Calculations on Gd2 O6 Ru1 (space group C2/c) with r²SCAN yield a nearest neighbours (Ru–O) of 1.78 Å and a nearest neighbours (Gd–O) of 2.23 Å.

With HSE06, we obtain for O-site N (NO) in Mg1 O5 Te2 (space group Pbcn) (multiplicity 4, Wyckoff letter c, fractional position 0, 0.44, 0.25) (remark: further charges may be stable) a transition level above valence band (0/-1) of 0.36 eV and a transition level below conduction band (0/-1) of 3.01 eV.

With CCSD(T) embedded in RPA+, we obtain for diffusion of interstitial As in diamond-cubic Ge (q=+1) (remark: The program warned of gap_may_close) a migration barrier (in all three dimensions) of 0.18 eV.

With PBE0, we obtain for C on O's site next to F on O's site in beta-Ga2O3 (space group C2/m) (remark: C_O–F_O(+5) may not be converged) a binding energy (positive if they attract) (C_O(+4) + F_O(+1) → C_O–F_O(+5)) of -1.19 eV.

Calculations on Ba1 Dy2 O5 Pd1(001) surface (space group P4/mbm) (terminated by a half-occupied layer of O over BaPd, from the bulk band edges) with r²SCAN (remark: 4f levels left out) yield an ionization potential of 5.7 eV.

With HSE06, we obtain for interstitial N in Be2PN3 (space group Cmc21) a transition level above valence band (-1/-3) of 5.62 eV and a transition level below conduction band (-1/-3) of 0.71 eV.

Calculations on C4H6Mn2O6(010) surface (space group P21/c) (terminated by H2O over O, from the bulk band edges) with r2SCAN+U+rVV10 yield an electron affinity of 1.4 eV.

With r2SCAN with HSE06 band edges, we obtain for O-site Cl (ClO) in O8 Si1 Zr3 (space group I-42m) (Wyckoff 8i, x = 0.2, y = 0.2, z = 0.42, growth conditions giving the defect its lowest formation energy) (remark: further charges may be stable) a formation energy with Fermi level at valence band top (charge +1) of -2.09 eV and a formation energy with Fermi level at valence band top (charge 0) of 2.78 eV.